bare Cu(111) surface, Ta atom (in C8H24N4Ta; bonded to 4 N, and to Cu of the surface) of the adsorbed product of the step Ta(NMe2)5 → Ta(NMe2)4* + NMe2*, coverage 1.14 per nm²
functional: r2SCAN ΔSCF on r2SCAN+rVV10 geometries
remark: not checked against measurements; the product may have lower forms; less sure for a transition metal in a compound
core-level Ta 4f7/2 binding-energy shift (relative to Ta bonded to 5 N in gaseous Ta(NMe2)5, after adding the adsorbate-free surface's work function): 0.48 eV
initial-state part of the Ta 4f7/2 shift (relative to Ta bonded to 5 N in gaseous Ta(NMe2)5, after adding the adsorbate-free surface's work function): 2.72 eV
final-state (screening) part of the Ta 4f7/2 shift (relative to Ta bonded to 5 N in gaseous Ta(NMe2)5, after adding the adsorbate-free surface's work function): -2.24 eV

HCl adsorbed on Ru(0001) precovered with 5.9 Cl per nm², 1.02 nm² cell
functional: RPBE//rev-vdW-DF2
remark: the same calculation in rev-vdW-DF2 missed its lab check on clean surfaces
adsorption energy E_ads (negative = bound): 0.02 eV

InGaZnO4 (R3m) with B on 11.1% of the Zn sites (1.4×10²¹ cm⁻³), crystal with Ga and Zn in separate layers, periodic array of neutral dopants, at the undoped r2SCAN lattice, site symmetry m, no spin-orbit coupling
functional: TASK on r2SCAN geometries
remark: the same calculation in HSE06 missed its lab check; another form is close in energy, and other methods may prefer it
rigid-band optical mass m*_opt along c of the undoped crystal at matched electron density: 0.557 m_0
Drude effective mass transverse to the c axis of the dopant-free host with the same number of electrons in rigid bands: 0.444 m_0

amorphous In-Ga-Zn-O (In:Ga:Zn = 3:2:1), O atom (bonded to 2 In and 1 Zn at 1.93 to 2.14 Å), defect-free, quenched sample 8
functional: r2SCAN with semicore states
remark: such values missed their lab check; a learned potential made the glass
¹⁷O quadrupole coupling constant (C_Q): 3.91 MHz

thermal Ni ALD on Ni(111) with CpNiNO dosed before H2O, doses: 10 Pa for 2 s then 100 Pa for 10 s, with 5 s purges
functional: a mean-field microkinetic model on r2SCAN+rVV10//rev-vdW-DF2 (worse than guessing on published processes)
remark: this model missed its lab check; the model has no sink for the precursor's carbon, so any that stays limits growth; self-limited growth
net growth per cycle of nickel at a deposition temperature of 400 °C: 3.9 atoms/nm²

CCHNH2* dissociation to CCHNH* + H* on the CoSi2(110) surface exposing both Co and Si
functional: r2SCAN+rVV10//rev-vdW-DF2
remark: not checked against measurements
surface reaction energy ΔE, each adsorbate in its own cell: -0.52 eV

beta-Ga2O3 (space group C2/m), Ca on Ga's site next to In on Ga's site, charge +1, spin 1, on the Ga site with 6 O at a mean 2.00 Å and the Ga site with 6 O at a mean 2.00 Å, about C1 symmetry, nucleus: Ga with 6 O at 1.93 to 2.07 Å, 5.26 Å from the atom with the most spin
functional: DD-PBE0 on HSE06 geometries
remark: the isotropic part lacks core polarization
Fermi contact term for ⁶⁹Ga: -22.0 MHz
dipolar hyperfine coupling T(⁶⁹Ga) (A∥ = A_iso + 2T): -0.31 MHz

cyclo[C(CH2)CHCCHCH]* + * → cyclo[C(CH2)CCCHCH]* + H* on Al-terminated ZrAl3(110) in the D0_23 structure
functional: rev-vdW-DF2
remark: not checked against measurements
surface reaction energy ΔE, each adsorbate in its own cell: -0.14 eV